Crystal; Space group; System; Method; Remark; Result
TiCoPdGa; I-4m2; Zn substituting for Ga, 1 in 8; r2SCAN; -; average DOS within approximately ±0.4 eV of the Fermi level 0.441 states/eV per atom
(11-20) rhombohedral InGa4As3Sb2 surface; R3m; 6.3 Å film; SG4; -; electron affinity 4.53 eV
Pd5CuAs; P4/mmm; Ge substituting for As, 1 in 4; r2SCAN; -; average DOS within approximately ±0.4 eV of the Fermi level 0.573 states/eV per atom
TiTaMo4; Cmmm; (010) surface, 9.5 Å film; PBEsol; -; surface formation energy 4.18 J m-2
(10-11) rhombohedral Cu2Sb3 surface; R-3c; 8.4 Å film; HSE06; doubtful: it includes the strain energy of another functional's geometry; surface formation energy 0.49 J m-2
(1 0 0) tetragonal Co2PtPd surface; P4/nmm; 8.0 Å film; r2SCAN; -; E_vac − EF 4.92 eV
rhombohedral Ga2Al2N3P; R3m; -; PBEsol; -; formation energy per atom -0.70 eV per atom
cubic CoPt7; Fm-3m; -; PBEsol; -; V/N 14.6 Å3/atom